Computed values

According to r²SCAN, B on Ga's site next to Mg on Ga's site in zinc-blende GaAs (F-43m) (charge -1, Cs symmetry) has a mean bond length d_B–As from the defect B to its 4 nearest As atoms (64-atom host supercell, 1×1×1 k-mesh) of 2.169 angstrom, a mean bond length d_Mg–As from the defect Mg to its 4 nearest As atoms (64-atom host supercell, 1×1×1 k-mesh) of 2.545 angstrom and a net μ_spin of 0 μ_B.